Simulation summary

Be6CdH12 (R-3) / r2SCAN+rVV10 / electron band mass: 0.59 m_0
RbKNa2Bi2Si2O7(CO3)2 (P1) / r2SCAN+rVV10 / electron band mass: 1.57 m_0
HgF2 (mercuric fluoride) (P42/mnm) / r2SCAN+rVV10 / electron band mass: 0.56 m_0
DyAg3Te3 (R-3) / r2SCAN+rVV10, without spin-orbit coupling, over all directions / electron band mass: 0.26 m_0
ZnSn(BO3)2 (R-3) / r2SCAN+rVV10 / electron band mass: 0.54 m_0
ZnAl2SiN4 (Pc) / HSE06 with spin-orbit coupling where it matters / electron band mass: 0.34 m_0
Ga2S3 (gallium(III) sulfide) (I-4) / r2SCAN+rVV10, without spin-orbit coupling, over all directions / electron band mass: 0.31 m_0
Li2BeGeS4 (I-4) / r2SCAN, without spin-orbit coupling, over all directions / electron band mass: 0.95 m_0
GeAs2O7 (C2) / r2SCAN+rVV10 / electron band mass: 0.38 m_0
BeAl2SiN4 (Pc) / DFT (r2SCAN) / electron band mass: 0.52 m_0
GaSbO4 (gallium antimonate) (P21/c) / r2SCAN+rVV10 / electron band mass: 0.27 m_0
Ga(NH2)F2 (Cc) / DFT (r2SCAN) / electron band mass: 0.47 m_0
SiC (P42/mnm) / r2SCAN, without spin-orbit coupling, over all directions / electron band mass: 0.37 m_0; vs experiment: SiC (phase not stated): electron mass = 0.6 m_e
Ga3AlO6 (P21/m), carriers: electrons / HSE06 with spin-orbit coupling where it matters, over all directions / electron band mass: 0.32 m_0
thortveitite-type indium germanate (C2/m) / r2SCAN+rVV10 / electron band mass: 0.27 m_0
Ga4Al2O9 (C2/m), carriers: electrons / HSE06 with spin-orbit coupling where it matters, over all directions / electron band mass: 0.38 m_0
tetragonal barium magnesium disilicate / HSE06 with spin-orbit coupling where it matters, over all directions / electron band mass: 0.48 m_0
SrLaAlO4 (strontium lanthanum aluminate) (I4mm) / r2SCAN, without spin-orbit coupling, over all directions / electron band mass: 0.70 m_0
PbAs2O6 (P63/mcm) / HSE06 with spin-orbit coupling where it matters, over all directions / electron band mass: 0.38 m_0
Sn(SeO4)2 (tin(IV) selenate) (P-3) / r2SCAN+rVV10 / electron band mass: 0.51 m_0
ScGaO3 (C2/m) / HSE06 with spin-orbit coupling where it matters / electron band mass: 0.45 m_0
MgBeS2 (I-42d) / r2SCAN, without spin-orbit coupling, over all directions / electron band mass: 0.42 m_0
GaSnF7 (P21) / r2SCAN+rVV10 / electron band mass: 0.46 m_0
Mg2ZnO3 (P-3m1) / HSE06 with spin-orbit coupling where it matters, over all directions / electron band mass: 0.34 m_0
PbGd15O24 (R-3) / r2SCAN, over all directions / electron band mass: 5.06 m_0
NaDyO2 (Fd-3m) / r2SCAN+rVV10 / electron band mass: 0.70 m_0
Ga2SiO5 (Pnma), carriers: electrons / HSE06 with spin-orbit coupling where it matters, over all directions / electron band mass: 0.37 m_0
MgCdBe2S4 (Pc), carriers: electrons / HSE06 with spin-orbit coupling where it matters, over all directions / electron band mass: 0.34 m_0
RaO (Fm-3m) / HSE06 with spin-orbit coupling where it matters, over all directions / electron band mass: 0.49 m_0
Sr2BiTaO6 (P21/c) / r2SCAN+rVV10 / electron band mass: 0.58 m_0
alpha-LiAlO2 (R-3m) / r2SCAN, without spin-orbit coupling, over all directions / electron band mass: 0.53 m_0
Li2GeSe3 (Cmc21) / r2SCAN+rVV10, without spin-orbit coupling, over all directions / electron band mass: 0.70 m_0